{"formula": "diamond cubic Si", "sg": "Fd-3m", "case": "interstitial vanadium (V, which isn't a vacancy), charge 0, spin 5/2, about Td symmetry, nucleus: Si with 4 Si at 2.35 to 2.36 Å, 5.95 Å from the atom with the most spin, mean of 12 alike", "xc": "DFT-HSE06", "remark": "the ground state is unsure; the isotropic part lacks core polarization", "isotropic ²⁹Si hyperfine coupling a [MHz]": -3.82, "axial ²⁹Si hyperfine coupling b (A∥ = a + 2b) [MHz]": -0.15}